Computed values

| crystal | symmetry | system | theory | remark | result |
|---|---|---|---|---|---|
| InGaZnO4 | P2/m | N on O's site, with its cations ordered, on the O site with 3 In + 1 Zn neighbours at a mean 2.12 Å, net spin 1 μB at charge +4 and 2 μB at charge +3, in a metastable form at charge +3 | DFT-HSE06 | it has rearranged away from the named sites; one charge is never the lowest (negative U); an unsure charge correction | mass-weighted displacement ΔQ between the charge states (+4/+3) 4.52 amu^½ Å; largest displacement of an atom between the charge states (+4/+3) 0.38 Å |
| C | Fd-3m | Mg–As complex (MgC–AsC), ground-state structure at each charge state q | DD-r²SCAN | - | lowest principal value of the elastic dipole (positive if it expands the crystal) (charge 0) 24.8 eV; middle principal value of the elastic dipole (positive if it expands the crystal) (charge 0) 69.2 eV; highest principal value of the elastic dipole (positive if it expands the crystal) (charge 0) 69.2 eV |
| SiBrI3 adsorbed on Si-terminated tetragonal WSi2(112) | - | - | rev-vdW-DF2 | an adsorbate has partly split; some starts fell apart, so it may be short-lived | shortest bond from adsorbate I to surface Si 2.57 Å; Br-Si bond length within the adsorbate 2.31 Å; longest Si-I bond length within the adsorbate 3.12 Å |
| the gas-phase dissociative electron attachment e⁻ + AlPhCl → AlPh + Cl⁻ | - | - | CCSD(T)//ωB97X-D3(BJ) | not checked against measurements | thermochemical threshold energy at 0 K 0.03 eV |
| gas-phase reaction As(NMe2)3 + NH3 → As(NH2)(NMe2)2 + HNMe2 | - | - | r²SCAN-D4//PBE0-D3(BJ) | not checked against measurements | reaction enthalpy at 298 K 8.7 kJ/mol |
| In-Ga-Zn oxide (amorphous, 5:1:6 metal atomic ratio) | - | Zn atom (neighbours O at 1.94, 1.95, 1.96 and 2.21 Å; H at 1.78 Å; nearest metal Zn at 2.96 Å; 1.78 Å from the defect) at interstitial H (charge 0; as H on metal; nearest metals Zn at 1.8 Å, Zn at 1.8 Å, In at 2.1 Å, Zn at 2.9 Å and In at 3.5 Å) | LAK on r²SCAN geometries | a learned potential made the glass; the structure isn't a minimum in HSE06; this form is never the stable one in HSE06 | net s spin on the atom (in its PAW sphere) -0.006 electrons; net p spin on the atom (in its PAW sphere) 0.002 electrons; net d spin on the atom (in its PAW sphere) 0.050 electrons |
| fourth transition state in the aqueous cleavage of the Si-N bond of Si(OH)3-NHCH3 (a cluster model of SiCN) by OH⁻ | - | 3 further explicit waters, etchant at 1 mol/L, associative path; at this point: Si-N breaks | ωB97M-V/SMD//B3LYP-D4 | - | Si-N Wiberg bond order (bond to the leaving group) 0.11; intrinsic atomic orbital charge on the central Si 1.86 e; intrinsic atomic orbital charge on the leaving N -0.66 e |
| gaseous TaF4Cl | - | name: chlorotetrafluorotantalum | ωB97M-V without VV10//ωB97X-D3(BJ) | - | dipole moment 0.72 D |
| adlayer of AlF on the Al termination of Al3Ti(110) | - | A = 1.4 nm² | rev-vdW-DF2 | not checked against measurements; lies above a mixture of thinner and denser layers in rev-vdW-DF2 | mean adsorption energy per adsorbate (negative if bound) (4.3 per nm²) -1.91 eV |
| α-cristobalite SiO2(101) slab with single (Q3) silanols at a coverage of 4.9 nm⁻² | - | N atom (in Br2H2HfN; bonded to 2 H and Hf; accepting an H bond from O) of the adsorbed product of the step O-HfBr3* + NH3 → O-HfBr2(NH2)* + HBr (earlier: HfBr4 binds at O-H and loses Br as HBr), adsorbed at a surface density of 0.61 × 10¹⁴ per cm² | r²SCAN ΔSCF on r²SCAN+rVV10 geometries | its lab check passed, but had no case like this; the product may have lower forms | core-level N 1s binding energy (from the vacuum level of the adsorbate-free surface, calibrated to one measured line) 403.89 eV |
| reaction Ti(N(CH3)2)2Cl* + Al(CH3)3Cl* → Ti(N(CH3)2)2(CH3)Cl* + Al(CH3)2Cl* on Al-terminated γ-TiAl(110) | - | - | r²SCAN+rVV10//rev-vdW-DF2 | this method puts whole depositions too far uphill; the slab's lower magnetic state isn't used | reaction energy (each species adsorbed separately) -0.63 eV |
| porous organosilicate glass (SiCOH) with two methyl groups to three Si (modelled as Si27C18O45H54) | - | reaction Si-O + H2O → Si-OH + H-O of one molecule with one Si-O bond, at one 1.62 Å bond picked as typical, with the attacked Si bonded to 3 O and 1 C, and the leaving O to 2 Si at an angle of 141° to the bond | r²SCAN+rVV10 | this method missed its lab check on reaction energies; the glass is a bond-switching model | reaction energy (from the free gas and the empty glass, negative if favourable) 0.15 eV |
| interstitial H at the coincidence interface of tetragonal MoSi2(110) with Ti-terminated TiN(111) | - | one solute atom per 0.71 nm², matched at 4:9 surface cells, rotated by 0.1°, TiN strained by 0.9% and 0.6% | DFT-r2SCAN | not checked against measurements; an idealized interface, with no sites tried inside the TiN | segregation energy from an interstitial site in bulk MoSi2 (negative if bound) (most stable site) -1.39 eV |
| the gas-phase dissociation Co(OH)⁺ → Co + OH⁺ | - | - | ωB97M-V//ωB97X-D3(BJ) | not checked against measurements | dissociation energy at 0 K 8.69 eV |
| gas-phase reaction PMe2(iBu) → PMe2 + iBu | - | - | a collision-limit estimate on PBE0-D3(BJ) | not checked against measurements | log10 of an upper bound on the high-pressure rate constant in s⁻¹ (200 °C) -11.8; log10 of an upper bound on the high-pressure rate constant in s⁻¹ (300 °C) -6.2; log10 of an upper bound on the high-pressure rate constant in s⁻¹ (400 °C) -2.3 |
| ZrSi | Cmcm | Cl substituting for Zr in an off-center position | DFT-r2SCAN | not checked against measurements | formation energy relative to that of Cl's most stable site (extreme Zr-rich limit, where a native defect costs no energy) 6.40 eV; formation energy relative to that of Cl's most stable site (extreme Si-rich limit, where a native defect costs no energy) 0.00 eV; formation energy relative to that of Cl's most stable site (chemical potentials midway between their two extremes) 2.51 eV |
| reaction Cu(hfac)(vtms)* → Cu(hfac)* + vtms* on Al-terminated θ-CuAl2(001) precovered with 5.5 CH3 per nm² | - | 1.83 nm² cell, hfac: hexafluoroacetylacetonate, vtms: vinyltrimethylsilane, SiC5H12 | r²SCAN+rVV10//rev-vdW-DF2 | the same calculation in rev-vdW-DF2 missed its lab check on clean surfaces' barriers; the saddle has no imaginary mode on a rigid slab; the surface itself rearranges; the layer rearranges into a higher form than its reference, and a lower one may exist; further bonds break past the saddle | energy of the transition state relative to the gas-phase reactant -1.12 eV |
| Cl adsorbed on clean Al(100), coverage 6.3 nm⁻² | - | reaction HCl(g) → Cl(surface) + 1/2 H2(g), cell area 1.27 nm² | RPBE//r²SCAN+rVV10 | r2SCAN+rVV10 missed its lab check; a rebuilt layer, which a real surface needn't reach | mean reaction energy (from zero up to this coverage) -1.07 eV |
| CF2 adsorbed on amorphous Al2O3 with 7.2 OH per nm² | - | coverage 0.90 per nm², intact | ωB97M-V//r²SCAN+rVV10 | not checked against measurements; one small patch, and a learned potential made the glass; the surface is metastable, as it has a lower form; at best metastable, as a reacted form is lower in r2SCAN+rVV10; a bond of the surface opens | adsorption energy (negative if bound) -1.08 eV |
| Ru atom inserted into amorphous HfAl2O5 | - | in charge state -1, EF = (E_VBM + E_CBM)/2, averaged over the most favourable site per cell | PBEsol on r²SCAN geometries | not checked against measurements; a learned potential made the glass; the glass settled further in some cells | solution energy (against bulk Ru) 4.79 eV; solution energy (against a free Ru atom) -2.97 eV |
| (100) surface of HfF4 | - | reaction Hf(OCH3)2* + F* + Si(CH3)3(OCH3)(g) → Hf(OCH3)3* + SiF(CH3)3(g) at a top Hf atom (originally bonded to 6 F), cell area 1.52 nm² | ωB97M-V//r²SCAN+rVV10 | not checked against measurements; a state may be metastable | reaction energy of the ligand's uptake -0.14 eV |
| 1T-TiTe2 | - | r2SCAN-optimized geometry | LAK | without dispersion, so weakly bound layers or chains may lie too far apart; the lattice has imaginary phonons at 295 K in one or more functionals | ballistic conductance per area (across the (0001) plane) 0.0691 ×10¹⁵ S/m²; ballistic conductance per area (across the (10-10) plane) 0.235 ×10¹⁵ S/m²; ballistic conductance per area (across the (11-20) plane) 0.240 ×10¹⁵ S/m²; ballistic conductance per area (across the (10-11) plane) 0.217 ×10¹⁵ S/m² |
| amorphous MoO3 with 4.1 OH/nm² (model of the native oxide on Mo) | - | reaction O-H* + HfCp2Me2 → O-Hf(C5H5)2Me* + CH4 (HfCp2Me2 = bis(cyclopentadienyl)dimethylhafnium), 1.46 nm² slab cell, gas phase at 10 Pa | transition-state theory on rev-vdW-DF2//r²SCAN+rVV10 | this method missed its lab check on sticking probabilities; an upper limit; from a constrained structure, not a true saddle; one patch of a glass that a learned potential made; with estimated vibrations | log10 of the net rate per site in s⁻¹, ignoring competing reactions (150 °C) -2.3; log10 of the net rate per site in s⁻¹, ignoring competing reactions (250 °C) -2.2; log10 of the net rate per site in s⁻¹, ignoring competing reactions (350 °C) -2.2; log10 of the net rate per site in s⁻¹, ignoring competing reactions (450 °C) -2.1 |
| Ni2ZrAl | Fm-3m | r2SCAN-optimized geometry | PBEsol + Boltzmann transport with a constant mean free path | not checked against measurements; the lattice has imaginary phonons at 295 K in one or more functionals | transverse orbital magnetoresistance Δρ/ρ (averaged over three axes, with field times mean free path at 100 T nm) 1.4 %; transverse orbital magnetoresistance Δρ/ρ (averaged over three axes, with field times mean free path at 1000 T nm) 41 %; longitudinal orbital magnetoresistance Δρ/ρ (averaged over three axes, with field times mean free path at 100 T nm) 0.91 %; longitudinal orbital magnetoresistance Δρ/ρ (averaged over three axes, with field times mean free path at 1000 T nm) 14 % |